Si migration by the vacancy mechanism in α-Al2O3 (space group R-3c) (path: the lowest for long-range travel within one plane, on Al's site, paired with a vacancy of Al, charge -2) was studied in DFT-r2SCAN (remark: a rival form or path lies close; not checked against measurements), where its migration barrier at a hydrostatic volume change of -1.5% equals 2.370 eV, its migration barrier at a hydrostatic volume change of +1.5% equals 2.153 eV, its migration barrier at -2% biaxial strain in the (001) plane equals 2.364 eV, its migration barrier at +2% biaxial strain in the (001) plane equals 2.059 eV, its migration barrier at -1% strain under uniaxial stress along [100] in the most favourable orientation equals 2.232 eV and its migration barrier at +1% strain under uniaxial stress along [100] in the most favourable orientation equals 2.168 eV.
Within DFT-r2SCAN, vacancy-assisted diffusion of substitutional selenium on silicon sites in 4H-SiC (path: the lowest for long-range travel within one plane, charge -2) (remark: a rival form or path lies close; not checked against measurements) is found to have a migration barrier at a hydrostatic volume change of -1.5% of 5.215 eV, a migration barrier at a hydrostatic volume change of +1.5% of 5.086 eV, a migration barrier at -2% biaxial strain in the (001) plane of 5.344 eV, a migration barrier at +2% biaxial strain in the (001) plane of 4.976 eV, a migration barrier at -1% strain under uniaxial stress along [100] in the most favourable orientation of 5.128 eV and a migration barrier at +1% strain under uniaxial stress along [100] in the most favourable orientation of 5.123 eV.
Interstitial potassium (K_{i}) diffusion in zincite (ZnO) (path: the lowest for long-range travel within one plane, charge +1) was studied in DFT-r2SCAN (remark: a rival form or path lies close; not checked against measurements), where its migration barrier at a hydrostatic volume change of -1.5% equals 0.514 eV, its migration barrier at a hydrostatic volume change of +1.5% equals 0.365 eV, its migration barrier at +2% biaxial strain in the (001) plane equals 0.224 eV, its migration barrier at -1% strain under uniaxial stress along [100] in the most favourable orientation equals 0.472 eV and its migration barrier at +1% strain under uniaxial stress along [100] in the most favourable orientation equals 0.414 eV.
Within DFT-r2SCAN, Al migration by the interstitial mechanism in wurtzite GaN (space group P63mc) (path: the lowest for long-range travel within one plane, charge +3) (remark: not checked against measurements) is found to have a migration barrier at a hydrostatic volume change of -1.5% of 1.373 eV, a migration barrier at a hydrostatic volume change of +1.5% of 1.139 eV, a migration barrier at -1% strain under uniaxial stress along [100] in the most favourable orientation of 1.237 eV and a migration barrier at +1% strain under uniaxial stress along [100] in the most favourable orientation of 1.209 eV.
Within DFT-r2SCAN, vacancy-assisted diffusion of substitutional chlorine on oxygen sites in rock-salt MgO (path: the lowest for long-range travel, charge +1) (remark: a rival form or path lies close; a doubtful electronic state; not checked against measurements) is found to have a migration barrier at a hydrostatic volume change of -1.5% of 4.772 eV, a migration barrier at a hydrostatic volume change of +1.5% of 4.434 eV, a migration barrier at -2% biaxial strain in the (001) plane in the most favourable orientation of 4.839 eV, a migration barrier at +2% biaxial strain in the (001) plane in the most favourable orientation of 4.228 eV, a migration barrier at -1% strain under uniaxial stress along [110] in the most favourable orientation of 4.650 eV and a migration barrier at +1% strain under uniaxial stress along [110] in the most favourable orientation of 4.458 eV.
Interstitial lithium (Li_{i}) diffusion in cuprite (Cu2O) (path: the lowest for long-range travel, charge +1) was studied in DFT-r2SCAN (remark: not checked against measurements), where its migration barrier at a hydrostatic volume change of -1.5% equals 0.136 eV, its migration barrier at a hydrostatic volume change of +1.5% equals 0.047 eV, its migration barrier at -2% biaxial strain in the (001) plane in the most favourable orientation equals 0.080 eV, its migration barrier at +2% biaxial strain in the (001) plane in the most favourable orientation equals 0.065 eV, its migration barrier at -1% strain under uniaxial stress along [110] in the most favourable orientation equals 0.085 eV and its migration barrier at +1% strain under uniaxial stress along [110] in the most favourable orientation equals 0.081 eV.
Within DFT-PBEsol, vacancy-assisted diffusion of substitutional cobalt on silver sites in Ag (space group Fm-3m) (path: the lowest for long-range travel) (remark: a rival form or path lies close; this method missed its lab check) is found to have a migration barrier at a hydrostatic volume change of -1.5% of 0.947 eV, a migration barrier at a hydrostatic volume change of +1.5% of 0.866 eV, a migration barrier at -2% biaxial strain in the (111) plane in the most favourable orientation of 0.948 eV, a migration barrier at +2% biaxial strain in the (111) plane in the most favourable orientation of 0.843 eV, a migration barrier at -1% strain under uniaxial stress along [100] in the most favourable orientation of 0.884 eV and a migration barrier at +1% strain under uniaxial stress along [100] in the most favourable orientation of 0.851 eV.
Interstitial silver (Ag_{i}) diffusion in diamond-cubic Ge (path: the lowest for long-range travel, charge +1) was studied in DFT-r2SCAN (remark: this method missed its lab check), where its migration barrier at a hydrostatic volume change of -1.5% equals 0.262 eV, its migration barrier at a hydrostatic volume change of +1.5% equals 0.217 eV, its migration barrier at -2% biaxial strain in the (001) plane in the most favourable orientation equals 0.283 eV, its migration barrier at +2% biaxial strain in the (001) plane in the most favourable orientation equals 0.206 eV, its migration barrier at -1% strain under uniaxial stress along [110] in the most favourable orientation equals 0.233 eV and its migration barrier at +1% strain under uniaxial stress along [110] in the most favourable orientation equals 0.216 eV.